DFT results

Q: What does GGA-PBEsol give for Mn2Ga2Sn in P-3m1?
A: The formation energy is 0.00 eV/atom.

Task: estimate the r2SCAN-L result for A15 trimolybdenum silicide in Pm-3n, #223.
Answer: mean density of states in a window of roughly ±0.4 eV centred on E<sub>F</sub> 0.490 states/eV per atom

Task: estimate the r²SCAN result for the (11-20) surface of Sc<sub>2</sub>InS in R-3m, #166 (film thickness 7.1 Å).
Answer: average nearest-neighbor distance 2.624 Å, film thickness measured between the outermost atomic centers 5.808 Å and minimum distance between any two atoms 2.485 Å

Q: What does GGA-PBEsol give for the (100) surface of SnGe in P2<sub>1</sub>, #4 (12.6 Å film with H-terminated surfaces)?
A: The conduction band minimum below the vacuum level is 4.26 eV.